DFT-HSE06 run on K3H2F (I4/mmm) finished: Debye temperature ΘD from the average sound velocity = 320.1 K
r²SCAN-L run on LaWO4 (Cmmm, orthorhombic) finished: V/N = 14.5 Å³ per atom
DFT-r2SCAN run on Ga2Al3PSb4 (R3m, rhombohedral) finished: formation energy from the elements = -0.30 eV/atom
DFT-PBEsol run on silver aluminum sulfide (P3m1, trigonal), -3% biaxial strain in the (0001) plane finished: E_strain = 16.80 meV/atom, avg. in-plane stress (+ = tension) = -5.215 GPa
DFT-PBEsol run on InSnF5 (Immm, orthorhombic), -0.75% biaxial strain in the (001) plane finished: calculated smallest valence-to-conduction band gap at the same k-point = 2.671 eV
B3LYP run on cesium tin bromide (R-3c, rhombohedral) finished: calculated E_gap = 2.11 eV
DFT-PBEsol run on YMoGa (P4/nmm) finished: formation energy from the elements = -0.34 eV/atom
PET-OMAD-S (machine-learned potential) run on ordered Ga0.5Al0.5Sb (P2/m, monoclinic) finished: Debye temperature ΘD from the average sound velocity = 247.5 K